Calculated properties

We ran r²SCAN+rVV10 on barium iodide (P-62m) and found that its highest piezoelectric coupling k² for thickness-longitudinal vibration is 4.7 %, its largest d33 over all crystal orientations is 22.0 pC/N, its maximum longitudinal piezoelectric stress coefficient is 0.43 C/m², its g33,max is 202.4 mV m/N, its hydrostatic piezoelectric coefficient dh is 0.0 pC/N and its highest piezoelectric charge constant in shear is 43.9 pC/N. When Na3H(OH)2 (C2) is calculated with r²SCAN, the highest piezoelectric coupling k² for thickness-longitudinal vibration is 3.4 %, the largest d33 over all crystal orientations is 10.3 pC/N, the maximum longitudinal piezoelectric stress coefficient is 0.40 C/m², the largest thin-film transverse piezoelectric coefficient e31,f is 0.40 C/m², the g33,max is 136.9 mV m/N and the maximum energy harvesting figure of merit e31,f²/ε is 2.2 GPa. We ran r²SCAN+rVV10 on K2TeS2 (Cmc21) and found that its highest piezoelectric coupling k² for thickness-longitudinal vibration is 13.5 %, its largest d33 over all crystal orientations is 20.2 pC/N, its maximum longitudinal piezoelectric stress coefficient is 0.83 C/m², its g33,max is 167.3 mV m/N, its hydrostatic piezoelectric coefficient dh is 21.4 pC/N and its highest piezoelectric charge constant in shear is 34.3 pC/N. When Li2HgCl4 (I-42m) is calculated with r²SCAN+rVV10, the highest piezoelectric coupling k² for thickness-longitudinal vibration is 10.8 %, the largest d33 over all crystal orientations is 25.9 pC/N, the maximum longitudinal piezoelectric stress coefficient is 0.43 C/m², the largest thin-film transverse piezoelectric coefficient e31,f is 0.51 C/m², the g33,max is 361.2 mV m/N and the maximum energy harvesting figure of merit e31,f²/ε is 3.8 GPa. When Ca2CdAs2 (Cmc2_1) is calculated with r²SCAN+rVV10, the highest piezoelectric coupling k² for thickness-longitudinal vibration is 8.9 %, the largest d33 over all crystal orientations is 28.4 pC/N, the maximum longitudinal piezoelectric stress coefficient is 0.90 C/m², the largest thin-film transverse piezoelectric coefficient e31,f is 1.16 C/m², the g33,max is 145.1 mV m/N and the maximum energy harvesting figure of merit e31,f²/ε is 7.6 GPa. When Li2AlTeI3 (Cm) is calculated with r²SCAN+rVV10, the highest piezoelectric coupling k² for thickness-longitudinal vibration is 1.9 %, the largest d33 over all crystal orientations is 7.6 pC/N, the maximum longitudinal piezoelectric stress coefficient is 0.15 C/m², the g33,max is 159.8 mV m/N, the hydrostatic piezoelectric coefficient dh is 4.1 pC/N and the highest piezoelectric charge constant in shear is 10.7 pC/N. We ran r²SCAN on RbNaSiO3 (P2_1) and found that its highest piezoelectric coupling k² for thickness-longitudinal vibration is 2.8 %, its largest d33 over all crystal orientations is 5.9 pC/N, its maximum longitudinal piezoelectric stress coefficient is 0.40 C/m², its largest thin-film transverse piezoelectric coefficient e31,f is 0.84 C/m², its g33,max is 86.1 mV m/N and its maximum energy harvesting figure of merit e31,f²/ε is 9.0 GPa. We ran r²SCAN on NaHoTi2O6 (Pmn21) and found that its highest piezoelectric coupling k² for thickness-longitudinal vibration is 20.2 %, its largest d33 over all crystal orientations is 51.1 pC/N, its maximum longitudinal piezoelectric stress coefficient is 5.98 C/m², its largest thin-film transverse piezoelectric coefficient e31,f is 6.78 C/m², its g33,max is 53.9 mV m/N and its maximum energy harvesting figure of merit e31,f²/ε is 54.5 GPa. We ran r²SCAN on sodium nitrate (Cc) and found that its highest piezoelectric coupling k² for thickness-longitudinal vibration is 4.4 %, its largest d33 over all crystal orientations is 12.8 pC/N, its maximum longitudinal piezoelectric stress coefficient is 0.33 C/m², its g33,max is 254.4 mV m/N, its hydrostatic piezoelectric coefficient dh is 5.6 pC/N and its highest piezoelectric charge constant in shear is 21.2 pC/N. We ran r²SCAN on Dy3WO6(BO3) (P63) and found that its highest piezoelectric coupling k² for thickness-longitudinal vibration is 1.7 %, its largest d33 over all crystal orientations is 4.6 pC/N, its maximum longitudinal piezoelectric stress coefficient is 0.71 C/m², its largest thin-film transverse piezoelectric coefficient e31,f is 0.72 C/m², its g33,max is 34.0 mV m/N and its maximum energy harvesting figure of merit e31,f²/ε is 3.8 GPa. We ran r²SCAN on KNa(IO3)2 (Pc) and found that its highest piezoelectric coupling k² for thickness-longitudinal vibration is 44.9 %, its largest d33 over all crystal orientations is 70.8 pC/N, its maximum longitudinal piezoelectric stress coefficient is 1.30 C/m², its largest thin-film transverse piezoelectric coefficient e31,f is 0.75 C/m², its g33,max is 453.0 mV m/N and its hydrostatic piezoelectric coefficient dh is 40.1 pC/N. When SrAlHO2 (Ima2) is calculated with r²SCAN, the highest piezoelectric coupling k² for thickness-longitudinal vibration is 14.7 %, the largest d33 over all crystal orientations is 17.7 pC/N, the maximum longitudinal piezoelectric stress coefficient is 3.47 C/m², the largest thin-film transverse piezoelectric coefficient e31,f is 1.65 C/m², the g33,max is 42.9 mV m/N and the maximum energy harvesting figure of merit e31,f²/ε is 12.7 GPa. We ran r²SCAN on BeSnF4 (C222_1) and found that its highest piezoelectric coupling k² for thickness-longitudinal vibration is 0.5 %, its largest d33 over all crystal orientations is 3.4 pC/N, its maximum longitudinal piezoelectric stress coefficient is 0.12 C/m², its largest thin-film transverse piezoelectric coefficient e31,f is 0.18 C/m², its g33,max is 47.0 mV m/N and its maximum energy harvesting figure of merit e31,f²/ε is 0.4 GPa. We ran r²SCAN+rVV10 on Na2GeBr4 (Fmm2) and found that its highest piezoelectric coupling k² for thickness-longitudinal vibration is 4.5 %, its largest d33 over all crystal orientations is 9.1 pC/N, its maximum longitudinal piezoelectric stress coefficient is 0.36 C/m², its largest thin-film transverse piezoelectric coefficient e31,f is 0.11 C/m², its g33,max is 128.6 mV m/N and its maximum energy harvesting figure of merit e31,f²/ε is 0.2 GPa. When ordered K0.75Li0.25I (R3m) is calculated with r²SCAN+rVV10, the highest piezoelectric coupling k² for thickness-longitudinal vibration is 1.7 %, the largest d33 over all crystal orientations is 8.1 pC/N, the maximum longitudinal piezoelectric stress coefficient is 0.14 C/m², the g33,max is 188.9 mV m/N, the hydrostatic piezoelectric coefficient dh is 7.3 pC/N and the highest piezoelectric charge constant in shear is 15.7 pC/N. We ran r²SCAN on barium zinc fluoride (Cmc2_1) and found that its highest piezoelectric coupling k² for thickness-longitudinal vibration is 5.9 %, its largest d33 over all crystal orientations is 12.5 pC/N, its maximum longitudinal piezoelectric stress coefficient is 0.68 C/m², its largest thin-film transverse piezoelectric coefficient e31,f is 0.74 C/m², its g33,max is 131.7 mV m/N and its maximum energy harvesting figure of merit e31,f²/ε is 4.3 GPa.